Calculated properties

## SnF4(001), reaction Sn* + 4 F* + HCl(g) → Sn vacancy + SnF3Cl(g) + HF(g) at a top Sn atom (originally bonded to 6 F), 1.65 nm² cell
r2SCAN+rVV10 results
remark: this method missed its lab check on which materials etch
overall reaction energy per atom removed: 4.15 eV

## bare Cu(111) surface, reaction [C2H3O2]* + Hf(NMe2)4 → NMe2* + [C2H3O2]Hf(NMe2)3* (Hf(NMe2)4 = tetrakis(dimethylamido)hafnium) at a full inhibitor layer of acetic acid (bound by AcOH → C2H3O2* + ½ H2; 6.7 per nm²), less one molecule per cell,, A = 1.48 nm², P = 10 Pa
transition-state theory on rev-vdW-DF2//r2SCAN+rVV10 results
remark: not checked against measurements; from a constrained structure, not a true saddle; the top may be a constrained point on the way into the layer; with estimated vibrations
Arrhenius activation energy of the reaction from the adsorbed state (250 °C): 0.50 eV
log10 of the rate constant of the reaction from the adsorbed state in s⁻¹ (250 °C): 5.1
log10 of the reverse rate constant in s⁻¹ (250 °C): 9.0
log10 of the forward rate per site in s⁻¹, ignoring the reverse reaction (250 °C): -5.3